We ran B3LYP-D4/C-PCM with no outer waters on Cu(C₃H₄N₂)₂⁺ (aq) (linear, singlet, ligand bound by 2 ring N, protonated at ring N ×2; ligand, in any protonation state: pyrazole) and found that its Cu–N(ring) bond length is 1.890 Å.
We ran B3LYP-D4/C-PCM with no outer waters on [Cu(C₂H₄N₄)(OH)](aq) (linear, singlet, ligand bound by 1 ring N, protonated at ring N; ligand, in any protonation state: 3-amino-1,2,4-triazole) and found that its Cu–N(ring) bond length is 1.890 Å and its Cu–O distance to the hydroxido ligand is 1.843 Å.